Al2O3 on Al0.25Ga0.75N(0001), Al atom (bonded to 4 O at 1.70 to 1.83 Å; 2.5 Å from the defect's centre; 4.5 Å into the amorphous Al2O3 from the interface at the Ga face (0001) of Al0.25Ga0.75N) at interstitial H (charge -1; 3.4 Å into the amorphous Al2O3 from the interface at the Ga face (0001) of Al0.25Ga0.75N) in a stack | DFT-HSE06 (remark: one small model of the interface; the glass has partly ordered) | intrinsic-atomic-orbital (IAO) charge of Al (ground state) 1.33 e
amorphous Al2O3 on β-Ga2O3(-201), Al atom (bonded to 5 O at 1.80 to 1.90 Å; 3.4 Å from the defect's centre; 4.0 Å into the amorphous Al2O3 from the interface) at an O vacancy (charge 0; 1.9 Å into the amorphous Al2O3 from the interface) in a stack | DFT-HSE06 (remark: one small model of the interface; the glass has partly ordered) | intrinsic-atomic-orbital (IAO) charge of Al (ground state) 1.31 e
a-Al<sub>2</sub>O<sub>3</sub>/a-SiO<sub>2</sub> stack, Al atom (bonded to 4 O at 1.72 to 1.80 Å; 2.0 Å from the defect's centre; 3.2 Å into the amorphous Al2O3 from the interface) at an O vacancy with added 2 H (charge +4; 2.4 Å into the amorphous Al2O3 from the interface) in a stack | DFT-HSE06 (remark: one small model of the interface; includes a wider rearrangement of the stack; an unsure alignment; atoms move off their sites; the passivant doesn't stay bonded at the defect) | intrinsic-atomic-orbital (IAO) charge of Al (ground state) 1.39 e